With HSE06, we obtain for a (100)-oriented surface of tetragonal ordered Ga0.8Al0.2P0.8As0.2 (space group I-4m2, No. 119) (5.8 Å slab) a surface energy of 0.89 J/m2.

Calculations on the (100) surface of Nb3N (space group Pnma) (8.2 Å film) with PBEsol yield a work function of 3.73 eV.

Calculations on an atomically thin sheet of trigonal InSnCrF6 (space group P3, No. 143) (1-layer slab) with HSEsol yield a net moment of 0.33 μB/atom.

Calculations on the point defect Au(Ni) in tetragonal CaNi2Cu4 (space group I4/mmm, No. 139) (on 1 of 8 sublattice sites) with r²SCAN yield a lattice constant a of 6.248 Å, a lattice constant c of 4.879 Å, a mean distance from the doped site to its 10 nearest neighbours of 2.643 Å and a change in volume per atom of 2.479 %.

Calculations on a (010)-oriented surface of orthorhombic CoAsS (space group Pmn21, No. 31) (18.1 Å slab) with mBEEF yield a work function of 4.73 eV.

Calculations on monoclinic FePd2Pt2 (space group Cm, No. 8) with LDA+SOC yield a density of states within about 0.4 eV of the Fermi level of 1.187 states/eV per atom, a largest spin moment on one atom of 3.033 μB and a largest orbital moment on one atom, in size of 0.060 μB.

Calculations on an atomically thin sheet of trigonal Mg2Ga2S2Se3 (space group P-3m1, No. 164) (2-layer) with r2SCAN+rVV10 yield an ionization energy of 5.14 eV.

With PET-OMAD-S (machine-learned potential), we obtain for orthorhombic ordered Sr0.5Ca0.5Ir2In2 (space group Cmmm, No. 65) a transverse speed of sound in a polycrystal of 1.558 km/s and an elastic Debye temperature of 188.2 K.

Calculations on tetragonal FeIn2Se4 (space group I-42m, No. 121) with LDA yield a net moment of 0.57 μB/atom.

Calculations on orthorhombic Ta3Pd (space group Cmmm, No. 65) with PET-OMat-S (machine-learned potential) yield an energy of formation of -0.18 eV/atom.

Calculations on a neutral Ar interstitial in AcMnOTe2 (space group C2/m) (30-atom cell, from the pure elements) with PBEsol (remark: not the ground state) yield a defect formation energy of 4.37 eV.

With PBEsol, we obtain for monoclinic MnFe5CoGe (space group Pm, No. 6) a net moment of 1.76 μB/atom.